Simulation summary

Q: What does r²SCAN give for tetragonal Al₂PbMn (space group I4/mmm)?
A: The density is 6.920 g/cm³, the mean distance to the nearest neighbour is 2.886 Å, the lattice constant a is 4.081 Å, the lattice constant c is 9.108 Å and the mean distance from the Pb site to its 12 nearest neighbours is 3.000 Å.